Simulation summary

The (110) face of monoclinic Ca₃Ga₂Pt₄ in C2/m, no. 12 (7.8 Å thin film) was studied in HSE06 (remark: doubtful), where its density of electronic states g(E) within roughly 0.2 eV on either side of the Fermi level equals 0.352 states/eV per atom.